Calculated properties

crystal  system  functional  remark  band composition (share of the assigned motion) [%]
(101) surface of α-cristobalite SiO2 with 4.9 Q³ silanols/nm²  band of the symmetric Si-C stretch of CH3 bonded to Si (mixed with the symmetric Si-O stretch of O bonded to two Si; one mode per cell) at the reacting site before the step O-SiMe3* + ZrCp(NMe2)3 → O-Zr(C5H5)(NMe2)2* + SiMe3(NMe2) (earlier: SiMe3(NMe2) binds at O-H and loses NMe2 as HNMe2), 1.6 nm² cell  r2SCAN+rVV10  less sure, as it couples to atoms that were held  72